First-principles data

* cubic Y2O3 (Ia-3), Si on Y's site next to a vacancy of O, charge +2, spin 1/2, on the Y site with 6 O at a mean 2.28 Å, about C1 symmetry, nucleus: Y with 5 O at 2.19 to 2.46 Å, with the most spin: DFT-HSE06 (remark: hardly checked against measurements for such a metal; the orbital term is left out, and may be large; the isotropic part lacks core polarization) ⁸⁹Y Fermi contact coupling a_iso -84.0 MHz, anisotropic ⁸⁹Y hyperfine parameter b (A∥ = a + 2b) -6.03 MHz